Simulation summary

We ran r2SCAN meta-GGA on the (103) surface of hafnium oxide HfO$_2$ (P4$_2$/nmc) and found that its surface energy per unit area is 1.4 J/m².
When Bi$_2$AcNa$_2$KSe$_6$ (C2/m) is calculated with r2SCAN+rVV10, the ρ is 5.75 g/cc, the energy above the convex hull of competing phases is 18 meV/atom and the E$_{coh}$ is 3.61 eV/atom.
We ran r2SCAN+rVV10 on In2GeTe4 (Cmc21) and found that its formation energy is -0.3 eV/atom.
We ran r2SCAN meta-GGA on the strontium tantalum oxide SrTa$_3$O$_4$ (Ama2) and found that its formation energy is -2.5 eV/atom.